Calculations on the monoclinic CuGaSSe (010) surface [Cc] (film thickness 3.9 Å) with r²SCAN (remark: doubtful: it includes the strain energy of another functional's geometry) yield a surface energy of 0.38 J/m².
Calculations on Ga substituting for Ge (next to 1 Si and 3 Sn) in Sn2Ge3Si3 [R3m] (8.33% Ga) with PBEsol yield an electronic density of states near the Fermi level (within about 0.4 eV) of 0.110 states/eV per atom.
Calculations on the rhombohedral ordered Sn0.25Si0.75 (11-20) surface [R3m] (6.1 Å layer with hydrogen surface passivation) with rVV10 yield an ionization energy of 4.99 eV.
With PBE, we obtain for monoclinic Nb3SbO10 [Cm] (remark: doubtful: it includes the strain energy of another functional's geometry) a mixing enthalpy with respect to Cmcm Sb2O5 and Cmcm Nb2O5 of 15.61 meV/atom.
With LDA, we obtain for a slab cut parallel to the (100) plane of ordered Sn0.5Ge0.5O2 (~10 Å thick ({110} of the parent tetragonal lattice), outermost O replaced by Te) (remark: doubtful) an electronic density of states near the Fermi level (within about 0.2 eV) of 0.161 states/eV per atom.
With LDA, we obtain for Se at the Br position (Se_{Br}) in tetragonal RbBr [P4/mmm] (12.5% Se-doped, under +1% (001) epitaxial strain) a cell spin magnetic moment of 1 Bohr magnetons and a largest single-site spin moment (m_max) of 0.448 Bohr magnetons.
With MEAM (force field), we obtain for the (0001) surface of 4H-Ag [P63/mmc] (12.1 Å film) a surface energy of 0.83 J/m². In the lab, Ag (Fm-3m) shows a mean surface energy of 1.14 J/m² (crystal-vapour).
Calculations on a neutral missing Se atom (v_{Se}) (site 2 of 4) in tetragonal Pb6SnSe7 [I4/mmm] (28-atom simulation cell, with respect to the elemental phases) with PBE yield a formation energy of 1.92 eV.
With PET-OMat-S+D3(BJ) (machine-learned potential), we obtain for Cl at the S position (Cl_{S}) (site 5 of 7) in trigonal ordered W0.5Mo0.5S1.75Te0.25 [P3m1] (substituted fraction x = 1/21) an energy of substitution of 0.75 eV.
With PBEsol, we obtain for a neutral missing Ti atom (v_{Ti}) (next to 3 C and 3 N) in rhombohedral Hf2Ti2CN3 [R3m] (32-atom simulation cell, with respect to the elemental phases) a formation energy of 5.69 eV.
Calculations on the rhombohedral ordered Ga0.5Al0.5P0.5Sb0.5 (11-20) surface [R3m] (film thickness 8.3 Å) with PBEsol (remark: doubtful: it includes the strain energy of another functional's geometry) yield a surface energy of 0.62 J/m².
Calculations on the tetragonal ordered Zr0.5Hf0.5Se2 (100) surface [I-4m2] (film thickness 5.3 Å) with HSE06 yield an E_vac − E_CBM of 4.78 eV.